DFT results

compound; symmetry; system; method; nearest-neighbour distance of Au in the bulk, charge state -2 [Å]; q_Löwdin(Au), bulk, defect charge -2 [e]
AlSb (aluminum antimonide); F-43m; Au on Al's site at the Sb core of the 90° Shockley partial, Burgers vector 1/6⟨112⟩, line along ⟨110⟩, glide plane (111), core structure: glide set, with the double-period reconstruction, one defect per 17.5 Å of line; DFT (r2SCAN); 2.67; 0.51